When an O vacancy near the interface of GeO2 on Ge(001) (2.7 Å into the amorphous GeO2 from interface 1, at a site bonded to 2 Ge) is calculated with hybrid DFT (HSE06) (remark: one site in one model; a metastable level; includes a wider rearrangement of the stack; the carrier is trapped on other atoms nearby; its rebonding leaves an atom further out short of a bond; not converged with the cell's size; a charge may be bound only by the small cell; this method missed its lab check), the optical (vertical) transition level ε_opt(-1→-2) above the valence band edge of Ge is 0.63 eV, the Franck-Condon shift in the final state of the -1 → -2 charge transition is 0.38 eV and the configuration-coordinate difference ΔQ between the -1 and -2 charge states is 5.2 amu^½ Å.